Calculated properties

With r²SCAN+rVV10, we obtain for Br-substituted H/4H-SiC(0001) (one H atop each outermost Si, 3.1 H per nm² replaced) (A = 0.98 nm² per surface cell) (remark: from a provisional projection; on the hexagonally stacked one of this polytype's two terraces) a mean ICOHP for Br-Si pairs where the added Br binds to 1 Si of -6.46 eV and a mean BO(Br–Si) by ICOBI, added Br bonded to 1 Si of 0.87.